* α-cristobalite SiO2(101) surface with 4.9 single silanols/nm², etch step (*NH)SiF(CH3)2 + HCl(g) → *NH2 + SiClF(CH3)2(g) (HCl breaking the last Si-N back bond), 1.63 nm² cell: r2SCAN+rVV10 E_HOMO − E_vac of the slab before reaction -7.14 eV, pre-reaction lowest unoccupied energy level of the slab with respect to vacuum -1.13 eV, top of the slab's occupied states relative to vacuum at the end of the step, with any evolved gas removed -7.46 eV, vacuum-referenced energy of the slab's lowest unoccupied state after reaction and desorption of any volatile product -1.41 eV